H solute atom in the Σ7 (321)/[1̄11] symmetric tilt GB in face-centred cubic Rh, areal solute density 1/0.81 nm⁻² | DFT-PBEsol (remark: the same calculation in r2SCAN missed its lab check) | segregation energy at the most stable site, relative to an interstitial site in bulk Rh (negative = favorable segregation) -0.26 eV